{"compound": "monoclinic rubidium hafnium selenide RbHfSe3", "space_group": "#12", "method": "r2SCAN+rVV10", "V/N [Å³ per atom]": 29.7}
{"compound": "Ca2Y2Pt3", "space_group": "R-3m", "method": "r²SCAN", "V/N [Å³ per atom]": 23.7}
{"compound": "orthorhombic indium vanadium bromide In2VBr4", "space_group": "#55", "method": "r2SCAN+U+rVV10", "V/N [Å³ per atom]": 29.7}
{"compound": "Sr8TlIn2", "space_group": "C2/m", "method": "r²SCAN", "V/N [Å³ per atom]": 41.4}
{"compound": "monoclinic Cr5KSe2Te6", "space_group": "#12", "method": "r2SCAN+rVV10", "V/N [Å³ per atom]": 25.6}
{"compound": "cubic Ag6ClO8Y", "space_group": "#225", "method": "r²SCAN", "V/N [Å³ per atom]": 15.1}
{"compound": "tetragonal intermetallic Ti3MnPd12", "space_group": "#123", "method": "r²SCAN", "V/N [Å³ per atom]": 14.8}
{"compound": "hexagonal magnesium aluminum boride Mg3AlB8", "space_group": "#191", "method": "r²SCAN", "V/N [Å³ per atom]": 9.2}
{"compound": "rhombohedral barium holmium indium sulfide Ba3HoInS6", "space_group": "#167", "method": "r2SCAN+rVV10", "V/N [Å³ per atom]": 26.3}
{"compound": "monoclinic intermetallic TiNiPd", "space_group": "#12", "method": "r²SCAN", "V/N [Å³ per atom]": 13.7}
{"compound": "Ni3PdPt3", "space_group": "R-3", "method": "r²SCAN", "V/N [Å³ per atom]": 13.5}
{"compound": "orthorhombic scandium iridium germanide Sc3IrGe3", "space_group": "#63", "method": "r²SCAN", "V/N [Å³ per atom]": 18.0}
{"compound": "orthorhombic bismuth scandium neptunium oxide BiSc2NpO8", "space_group": "#65", "method": "r²SCAN", "V/N [Å³ per atom]": 13.3}
{"compound": "monoclinic PoSe3Sn4", "space_group": "#6", "method": "r2SCAN+rVV10", "V/N [Å³ per atom]": 29.3}
{"compound": "K2Lu(CO3)(PO4)", "space_group": "P21/m", "method": "r²SCAN", "V/N [Å³ per atom]": 16.4}
{"compound": "monoclinic C10H14GeN6O4", "space_group": "#15", "method": "r2SCAN+rVV10", "V/N [Å³ per atom]": 9.9}
{"compound": "orthorhombic intermetallic Sc6Rh2In", "space_group": "#71", "method": "r²SCAN", "V/N [Å³ per atom]": 21.3}
{"compound": "Sr6BiAs2I3", "space_group": "C2/m", "method": "r2SCAN+rVV10", "V/N [Å³ per atom]": 37.0}
{"compound": "cubic potassium beryllium zirconium chloride K8BeZr6Cl20", "space_group": "#225", "method": "r2SCAN+rVV10", "V/N [Å³ per atom]": 26.1}
{"compound": "YCu2Ga3", "space_group": "C2/m", "method": "r²SCAN", "V/N [Å³ per atom]": 16.6}
{"compound": "cubic intermetallic La4MgPd", "space_group": "#216", "method": "r²SCAN", "V/N [Å³ per atom]": 32.0}
{"compound": "orthorhombic AmCu3O7RaSr", "space_group": "#25", "method": "r2SCAN+U", "V/N [Å³ per atom]": 13.4}
{"compound": "monoclinic ordered K3AuI0.5Cl1.5", "space_group": "#12", "method": "r2SCAN+rVV10", "V/N [Å³ per atom]": 34.0}
{"compound": "orthorhombic yttrium indium sulfide Y6InS4", "space_group": "#63", "method": "r²SCAN", "V/N [Å³ per atom]": 23.6}